| Formula | Symmetry | Method | Result |
|---|---|---|---|
| BiO6OsSr2 | C2/m | r2SCAN meta-GGA | E_form -2.0 eV/atom |
| NiSi64 | P-43m | r2SCAN meta-GGA | E_form 0.0 eV/atom |
| MgRh2Zn2Ga2 | R-3m | r2SCAN meta-GGA | principal EFG component V_zz at the Mg site 0.67 ×10²¹ V/m²; Mg-site field-gradient asymmetry parameter 0.00; magnitude of e²qQ/h at the Mg site 3.23 MHz; frequency of the uppermost Mg NQR line 0.968 MHz; principal EFG component V_zz at the Rh site 1.08 ×10²¹ V/m²; Rh-site field-gradient asymmetry parameter 0.01 |
| Cs8F3H5 | R-3m | r2SCAN+rVV10 shifted to the HSE06 gap | refractive index extrapolated to infinite wavelength 1.65; ε_∞ 2.72; n at 589 nm 1.68; zero-frequency electronic birefringence Δn(0) 0.003; birefringence at a wavelength of 589 nm 0.003; Abbe no. 23 |
| Cl6InKTl2 | R-3 | HSE06 hybrid DFT | calculated VBM–CBM gap 4.8 eV |
| Fe4Hf3Sc | R-3m | r2SCAN meta-GGA | magnetic moment 0.0 μ_B/atom |
| PbS6Sr2U | R3 | r2SCAN+rVV10 shifted to the HSE06 gap | refractive index extrapolated to infinite wavelength 2.64; ε_∞ 6.97; n at 589 nm 3.30; zero-frequency electronic birefringence Δn(0) 0.001; birefringence at a wavelength of 589 nm 0.007; direct absorption edge (α = 1 μm⁻¹) 1.99 eV |
| BaO6SbTa | P-31c | r2SCAN meta-GGA | energy separation ΔE to the next valence band 0.10 eV |
| CaTi3O(PO4)3 | P21/m | HSE06 hybrid DFT | max abs(m) in Ti atomic spheres 0.73 μB |
| CRhTa2 | R-3m | r2SCAN meta-GGA | 5d-projected electron count per Ta site in the occupied bands 3.8; Ta 5d-band center vs. E_F (occupied states) -3.74 eV; 4d-projected electron count per Rh site in the occupied bands 8.3; Rh 4d-band center vs. E_F (occupied states) -2.86 eV; 2p-projected electron count per C site in the occupied bands 3.3; C 2p-band center vs. E_F (occupied states) -5.30 eV |
| CrLaN4Y | P2_1/m | r2SCAN meta-GGA | second-order elastic constant C46 -13.8 GPa |
| CrIrO4 | P2/c | r2SCAN+U | mean Bader atomic volume of chromium 7.4 Å3; mean Bader atomic volume of iridium 11.4 Å3; mean Bader atomic volume of oxygen 10.4 Å3 |
| Au4Ga2MgY | R-3m | r2SCAN meta-GGA | mean Bader atomic volume of yttrium 15.1 Å3; mean Bader atomic volume of magnesium 5.3 Å3; mean Bader atomic volume of gold 24.6 Å3; mean Bader atomic volume of gallium 15.1 Å3 |
| BiSbAs2 | R3m | HSE06 hybrid DFT | calculated band gap with SOC 0.00 eV |
| ThNAt | P4/nmm | r2SCAN+rVV10 | ab-plane effective electron mass 0.59 m₀; electron mass parallel to the c-axis 14 m₀ |
| InN2Y3 | P6_3/mmc | HSE06 hybrid DFT | calculated band gap with SOC 0.00 eV |
| KMnPu2Se4 | Cmcm | r2SCAN+rVV10 | V/N 28 Å³ per atom |
| Br4NaRbTl2 | P2/m | r2SCAN+rVV10 shifted to the HSE06 gap | refractive index extrapolated to infinite wavelength 1.91; ε_∞ 3.65; n at 589 nm 1.97; zero-frequency electronic birefringence Δn(0) 0.022; birefringence at a wavelength of 589 nm 0.027; Abbe no. 20 |
| Ge2Ni5Sc | Immm | r2SCAN meta-GGA | real part of the dielectric function at 633 nm -7.6; optical dielectric constant (imaginary part, 633 nm) 17 |
| HfIn3Na3S8 | R-3m | r2SCAN meta-GGA | E_form -1.2 eV/atom |
| Ge4Hf2Ni4Ti | Immm | r2SCAN meta-GGA | bulk modulus K 171 GPa |
| Au8Ca3Sb | R3m | r2SCAN meta-GGA | V/N 21 Å³ per atom |
| Ba3Pd4Cu4 | I-43m | r2SCAN meta-GGA | plasmonic figure of merit −ε′/ε″ at 633 nm 0.17; solar-weighted absorptance of an optically thick sample 45 %; daylight transmission at 10 nm thickness 29 %; average interband ε₂ between 800 and 2500 nm 28 |
| Sc3PtGa3Ge2 | P-62m | r2SCAN meta-GGA | calculated VBM–CBM gap 0.0 eV |